Simulation summary

optB88-vdW//rev-vdW-DF2 run on MoO2(C2H4)F adsorbed on Mo(110) (remark: the same calculation in rev-vdW-DF2 missed its lab check) finished: formation energy (reference states: Mo(s), CH4(g), HF(g), H2O(g), H2(g)) = -2.88 eV
RPBE//rev-vdW-DF2 run on CCHCHC on Co(0001) (remark: the same calculation in rev-vdW-DF2 missed its lab check) finished: energy of formation from CH4(g) and H2(g) = 6.21 eV